Simulation summary

[GGA-PBEsol] SrYAgSe3 (space group Cmcm, No. 63): hole effective mass (harmonic mean over directions) = 0.363 m_e, Voigt–Reuss–Hill shear modulus = 15.86 GPa, VRH-averaged elastic modulus E = 43.07 GPa, VRH Poisson's ratio = 0.358, speed of sound (longitudinal, polycrystalline) = 3.495 km/s
[PBEsol+U] Mg4ZnSe5 (space group I-4m2): hole effective mass (harmonic mean over directions) = 0.486 m_e
[SCAN+rVV10] Cs2HgGeSe4 (space group I-42m): hole effective mass (harmonic mean over directions) = 0.706 m_e
[TPSS] TaIrSi (space group F-43m): hole effective mass (harmonic mean over directions) = 0.696 m_e
[GGA-PBEsol] Al3GaS2Se4 (space group Cm, No. 8): hole effective mass (harmonic mean over directions) = 0.433 m_e, Voigt–Reuss–Hill shear modulus = 12.21 GPa, VRH-averaged elastic modulus E = 31.92 GPa, Γ-point frequency of the computational cell's topmost phonon branch = 486.9 cm⁻¹, mixing energy relative to Ga2SSe2 and Al2SSe2 in the I41md structure = 1.598 meV/atom, VRH Poisson's ratio = 0.307
[MGGAC] ZnWN2 (space group P63/mmc): hole effective mass (harmonic mean over directions) = 0.653 m_e
[mBJ] TlCuAgInCl6 (space group R3, No. 146) (remark: doubtful): hole effective mass (harmonic mean over directions) = 5.012 m_e
[GGA-PBEsol] Ca3CdO4 (space group Pmmm) (remark: doubtful): hole effective mass (harmonic mean over directions) = 1.028 m_e
[GGA-PBEsol] Li3InAl2Te6 (space group I-4): hole effective mass (harmonic mean over directions) = 0.423 m_e, Voigt–Reuss–Hill shear modulus = 11.71 GPa, VRH-averaged elastic modulus E = 30.89 GPa, C11 = 38.58 GPa, C12 = 20.05 GPa
[r²SCAN] LaSc3InN5 (space group Imm2): hole effective mass (harmonic mean over directions) = 0.558 m_e
[r²SCAN+D3(BJ)] SrOF (space group C2/m, No. 12) (remark: doubtful): hole effective mass (harmonic mean over directions) = 9.225 m_e
[r²SCAN] GaAl4N5 (space group I4/m, No. 87) (remark: doubtful): hole effective mass (harmonic mean over directions) = 0.587 m_e